Computed values

[r2SCAN] amorphous In-Zn oxide (In:Zn = 5:1), In atom (bonded to 6 O; 3.77 Å from the defect) at an O vacancy (charge +2; the missing O was bonded to 4 In; nearest metals In at 2.4 Å, In at 2.4 Å, In at 2.5 Å, In at 2.6 Å and Zn at 3.7 Å) (remark: not checked against measurements; a learned potential made the glass; without the cell's charged background, about 0.2 eV higher per unit of positive charge; with the core hole its sign may differ): initial-state In 1s binding-energy shift (relative to its element's mean in the defect-free film) = 0.37 eV, initial-state In 1s binding-energy shift (relative to the same atom without the defect) = -0.04 eV
[r2SCAN] amorphous InGaZnO_x (In/Ga/Zn molar ratio 3/1/1), In atom (bonded to 5 O; to 6 O without the defect; 2.23 Å from the defect) at an O vacancy (charge +2; the missing O was bonded to 3 In and 1 Zn; nearest metals In at 2.2 Å, In at 2.4 Å, Zn at 2.7 Å, In at 2.7 Å and Zn at 2.9 Å) (remark: not checked against measurements; a learned potential made the glass; without the cell's charged background, about 0.2 eV higher per unit of positive charge; with the core hole its sign may differ): initial-state In 1s binding-energy shift (relative to its element's mean in the defect-free film) = 0.55 eV, initial-state In 1s binding-energy shift (relative to the same atom without the defect) = 0.65 eV